| formula | case | theory | remark | result |
|---|---|---|---|---|
| α-cristobalite SiO2(101) with 4.9 single silanols per nm² | N atom (in C6H19HfInN3O2; bonded to 2 C, Hf and In) of the adsorbed product of the step In-O-H* + Hf(NMe2)4 → In-O-Hf(NMe2)3* + HNMe2 (earlier: InMe3 binds at O-H and loses Me as CH4, then H2O replaces the grafted group's Me with OH, releasing CH4 (twice)), coverage 0.61 per nm² | PBEsol ΔSCF on r2SCAN+rVV10 geometries | not checked against measurements; the product may have lower forms | core-level N 1s binding-energy shift (relative to N bonded to 2 C and Hf in gaseous Hf(NMe2)4) 1.45 eV |
| clean cobalt (0001) surface | ordered monolayer of the phosphonic acid C4H11O3P (R-PO(OH)2 → RPO3* + H2, R = butyl), 3.81 molecules per square nanometre, with 1 in the computational cell | BEEF-vdW on rev-vdW-DF2 geometries | not checked against measurements; uncertain by about 0.2 μB | change in the ferromagnetic slab's spin moment on coating 0.3 μB per molecule |
| reaction Ir(NH₂)(g) → Ir(g) + NH₂(g) | - | B2GP-PLYP-D3(BJ)//ωB97X-D3(BJ) | not checked against measurements | bond dissociation energy at 0 K 3.11 eV |
| SiH₂Cl₂ + CH₃OH → SiHCl₂OCH₃ + H₂ (gas-phase protonolysis) | - | transition-state theory with Eckart tunneling on ωB97M-V//ωB97X-D3(BJ) | this method missed its lab check on rates | log10 of the rate constant in cm³ molecule⁻¹ s⁻¹ (100 °C, high-pressure limit) -29.3; log10 of the rate constant in cm³ molecule⁻¹ s⁻¹ (200 °C, high-pressure limit) -26.2; log10 of the rate constant in cm³ molecule⁻¹ s⁻¹ (300 °C, high-pressure limit) -24.1; log10 of the rate constant in cm³ molecule⁻¹ s⁻¹ (400 °C, high-pressure limit) -22.6 |
| thiophene adsorbed on bare CoSi2(111), ending in a Si-Co-Si trilayer | coverage 0.91 per nm², intact | r2SCAN+rVV10 | - | net Bader charge on the adsorbate -1.08 e; work function change on adsorption -0.96 eV |
| the gas-phase dissociative electron attachment e⁻ + Pd(allyl)H → PdH + allyl⁻ | - | B2GP-PLYP-D3(BJ)//ωB97X-D3(BJ) | not checked against measurements | thermochemical threshold energy at 0 K 1.90 eV |
| bare TiN(100) | reaction Ru(tmm)(CO)3 → Ru(tmm)(CO)2* + CO* (Ru(tmm)(CO)3 = tricarbonyl(trimethylenemethane)ruthenium) at a full inhibitor layer of trichloro(propyl)silane (bound by Si(nPr)Cl3 → SiC3H7Cl2* + Cl*; 1.7 per nm²), less one molecule per cell,, 1.78 nm² cell | optB88-vdW//r2SCAN+rVV10 | not checked against measurements; from a constrained structure, not a true saddle; its electronic state is in doubt | transition-state energy (relative to the separated reactants) -0.34 eV; activation barrier (from the adsorbed state) 0.96 eV; shift of the transition-state energy by the inhibitor (inhibited less uninhibited surface, each at its best site) 0.23 eV |
| gas-phase reaction TeCl2 + H2O → TeCl(OH) + HCl | - | transition-state theory on r2SCAN-D4//PBE0-D3(BJ) | not checked against measurements; the saddle lies below the separated products; the barrier from the reactants' complex may be much higher | log10 of the rate per molecule in s⁻¹ under 100 Pa of the co-reactant (200 °C) -1.4; log10 of the rate per molecule in s⁻¹ under 100 Pa of the co-reactant (300 °C) -0.7; log10 of the rate per molecule in s⁻¹ under 100 Pa of the co-reactant (400 °C) -0.2 |
| perovskite-type BaCeO₃ | orthorhombic Pnma, fully relaxed, pseudocubic setting with a ≤ b ≤ c | r2SCAN+rVV10 | this method missed its lab check | soft-mode frequency along a 93 cm-1; soft-mode frequency along b 106 cm-1; soft-mode frequency along c 106 cm-1; soft-mode share of the ionic permittivity along a 0.10; soft-mode share of the ionic permittivity along b 0.17; soft-mode share of the ionic permittivity along c 0.17 |
| C segregant at the N-terminated Rh(111)/TiN(111) coincidence interface | solute on an Rh site, 2.0 Å from the interface, 1.00 nm²/solute, 16:13 matched surface cells, rotated 13.9°, TiN strained by -0.4%/-0.4% | r2SCAN | not checked against measurements; an idealized interface, with no sites tried inside the TiN; the solute relaxes over 1 Å off that site | segregation energy from an interstitial site in bulk Rh (negative if bound) -0.10 eV |
| amorphous sp²-BN | one Ne atom, diffusion bottleneck of a single cell, in an B9N9 ring, centered 2.17 Å from the closest atom of the guest-free glass, closest contact d(Ne–N) = 2.36 Å | r2SCAN+rVV10 | not checked against measurements; the glass is a bond-switching model | barrier to permeation (highest point of the easiest path through the glass, relative to the free gas) 0.48 eV; zero-point correction to the barrier to permeation 0.03 eV |
| amorphous-phase InGaZnO₄ | O atom (bonded to 1 In, 1 Ga and 2 Zn; 3.98 Å from the defect) at an O vacancy holding one H (charge +1; as H on metal; the missing O was bonded to 2 Ga and 1 Zn; nearest metals Ga at 1.8 Å, Zn at 2.0 Å, Ga at 2.8 Å, Zn at 3.2 Å and In at 3.3 Å) | LAK on r2SCAN geometries | such values missed their lab check; a learned potential made the glass | quadrupole coupling C_Q of ¹⁷O 2.42 MHz |
| decomposition step of surface-bound cyclic C(CHC)CHCCHCHCH to cyclic C(CHC)CCCHCHCH plus adsorbed H on Ru(0001) | - | rev-vdW-DF2 | this method missed its lab check | activation barrier from the adsorbed reactant 0.87 eV |
| OSG (SiCOH) with one methyl group per three Si atoms (modeled as Si₃₀C₁₀O₅₅H₃₀) | one triplet O2 molecule, lowest-energy interstitial site of one cell, centre 2.56 Å from the nearest pristine host atom, shortest contact with the host O···H 2.65 Å | r2SCAN on r2SCAN+rVV10 geometries | not checked against measurements; the glass is a bond-switching model; the search can miss sites where the gas takes an electron or reacts | solution energy (from the free gas, negative if bound) -0.08 eV |
| the gas-phase reaction Hf(MeCp)(NEtMe)3 → Hf(MeCp)(NEtMe)2 + NEtMe | - | r2SCAN-D4//PBE0-D3(BJ) | not checked against measurements | bond dissociation enthalpy at 298 K 348.1 kJ/mol |
| isolated neutral Pb–Bi atom pair | ΔE = E_pair − ΣE_atom, lowest electronic state identified | scalar-relativistic Hartree-Fock | not checked against measurements | interaction energy (0.45 Å apart) 8695.7 eV; interaction energy (0.5 Å apart) 6125.2 eV; interaction energy (0.6 Å apart) 3315.5 eV; interaction energy (0.7 Å apart) 1929.1 eV; interaction energy (0.8 Å apart) 1165.9 eV; interaction energy (0.9 Å apart) 728.2 eV |